First-principles data

- BiCa2F in P2_1/c, C_Bi center: r2SCAN+rVV10 with HSE06 band edges (remark: further charges may be stable) ZPL energy for electron capture by the 0 charge state 1.09 eV, Franck–Condon shift for electron capture at charge 0 0.38 eV, average phonon energy ⟨ħω⟩ for electron trapping at a defect of charge 0 29 meV, lower bound on the electron–phonon coupling strength (Huang–Rhys S) for electron capture at defect charge 0 13.1, classical electron capture barrier ΔEb (initial charge 0) 0.33 eV, emission peak energy for radiative electron capture in charge state 0 0.71 eV